DFT results

alpha-AlNaO₂ by GW (G₀W₀@PBE) => calculated band-gap energy 7.35 eV